First-principles data

| Compound | Symmetry | Case | Functional | Superconducting transition temperature from isotropic Eliashberg theory [K] |
|---|---|---|---|---|
| Sr2ZnSi3 | No. 44 | spin-orbit: if heavy | isotropic Eliashberg theory in r2SCAN | 1.8 |
| ZrGa3 | No. 139 | spin-orbit: if heavy | isotropic Eliashberg theory in r2SCAN | 0.0 |